At the HSE level, Mn3Al4Cr2O12 in C2/m shows a sizes of the largest moments within atomic spheres (Mn) of 4.03 μB and a sizes of the largest moments within atomic spheres (Cr) of 2.48 μB.

According to r²SCAN, V2CoPt2 in C2/m has an electrons per atom (filled shells, V 3d) of 3.9, a band centre from the Fermi level (filled shells, V 3d) of -2.08 eV, an electrons per atom (filled shells, Co 3d) of 7.7, a band centre from the Fermi level (filled shells, Co 3d) of -2.26 eV, an electrons per atom (filled shells, Pt 5d) of 8.9 and a band centre from the Fermi level (filled shells, Pt 5d) of -4.29 eV.

At the r²SCAN level, Ti4SiN3 in P6_3/mmc shows a field gradient Vzz (Si) of -7.90 ×10²¹ V/m² and a field gradient's asymmetry (Si) of 0.00.

According to r²SCAN, PdAu6 in P4/mmm has a resistivity times mean free path along worst axis of 13.2 ×10⁻¹⁶ Ω m².

According to r²SCAN, ScZrCr4 in I-4m2 (remark: With all its spins parallel, the crystal lies 178 meV per spin above this order in r2SCAN, which is far less than in the model. So its spins don't follow the model, and none of these values can be relied on) has a mean spins with what they induce (Cr) of 2.69 μB.

At the r²SCAN level, Ag6BrF7 in R3 shows a mean Bader charge (Ag) of 0.88 e, a mean Bader charge (Br) of -0.23 e and a mean Bader charge (F) of -0.72 e.

At the r²SCAN level, YScIn in P6_3/mmc shows a net magnetic moment of 0.28 μB per atom.

According to r²SCAN, LaMg5Ru2 in P4_2/ncm has a quadrupole coupling size (Ru) of 127 MHz and a highest NQR line (Ru) of 35.2 MHz.